Calculated properties

We ran DFT-r2SCAN on TaNbAs2P2 (space group P-1) and found that its density is 7.835 g/cm³, its mean distance to the nearest neighbour is 2.545 Å, its lattice constant a is 4.843 Å, its lattice constant b is 6.687 Å, its lattice constant c is 7.028 Å and its mean distance from Nb to its 11 nearest neighbours is 2.803 Å.